Calculated properties

* (213) twin boundary in θ-CuAl2: LAK + Landauer transport (remark: the same calculation in r2SCAN missed its lab check on pure metals' clean boundaries; may include another fault beside the boundary) AR 0.681 fΩ m², average electron reflection coefficient 39.9 %, Landauer conductance per unit area 0.5852 ×10¹⁵ S/m²
* H-elimination step cyclo[CH2CH2CH2CH2CH2CH2CHCH]* → cyclo[CH2CH2CH2CHCH2CH2CHCH]* + H* on an Ir(211) slab: harmonic transition-state theory on RPBE//rev-vdW-DF2 log10 of the forward rate constant in s⁻¹ at 200 °C 2.3, log10 of the forward rate constant in s⁻¹ at 300 °C 4.1, log10 of the forward rate constant in s⁻¹ at 400 °C 5.4, log₁₀(k_−1/s⁻¹), reverse step, per site with θ = 1 for each reacting adsorbate, T = 300 °C 5.5, log10 of the reactive sticking probability at 300 °C -4.3